crystal, space group, functional, result
monoclinic Li₂YBiS₄, P2/m, DFT (r2SCAN), hull distance 3 meV per atom; cohesive energy (E_coh) 4.15 eV/atom; ρ_calc 4.34 g/cm3; ΔE_f with SOC -1.436 eV/atom
tetragonal InS, I4/mmm, DFT (r2SCAN), n-type DOS effective mass 0.85 m0; effective DOS N_c (T = 300 K) 1.9e+19 cm^-3; energy separation to the next conduction band 3.77 eV; effective mass (holes) 0.29 m0; hole DOS effective mass 0.75 m0; VB effective density of states at 300 K 1.6e+19 cm^-3
orthorhombic La₂Rh₂In, Immm, DFT (r2SCAN), theoretical energy gap 0.00 eV
tetragonal YGa₆, P4/nbm, DFT (r2SCAN), perceptual lightness L* 84; a* (CIELAB colour) 2; yellowness (b*) -1; CIELAB chroma 3
C14H20CoCuN4O12, P-1, r2SCAN+rVV10, ΔE_f -0.54 eV/atom
orthorhombic EuBeH₄, Pnma, DFT (r2SCAN), hole eff. mass (b direction) 16 m0; hole effective mass along the c axis 17 m0; m_h* along a 20 m0
C8H14CoO12, P-1, hybrid DFT (HSE06), theoretical minimum direct band gap 3.15 eV
orthorhombic SrZnOSe, Cmc2₁, DFT (r2SCAN), electron band mass 0.25 m0
tetragonal Sr₃Ta₂O₇, I4/mmm, DFT (r2SCAN), perceptual lightness L* 61; a* (CIELAB colour) 44; yellowness (b*) 66; CIELAB chroma 79
tetragonal Y₃Fe₂B₂N₃, I4/mmm, DFT (r2SCAN), "volume dependence of the magnetic moment, ∂ln m/∂ln V 2.21; bulk modulus of elasticity 161 GPa"
orthorhombic TaPd₆Cu₅, Cmmm, DFT (r2SCAN), mean Bader atomic volume of tantalum 12.4 Å^3; mean Bader atomic volume of palladium 15.9 Å^3; mean Bader atomic volume of copper 11.4 Å^3
monoclinic CsRb₂PaO₄, C2/m, DFT (r2SCAN), average volume per atom 21.3 Å^3/atom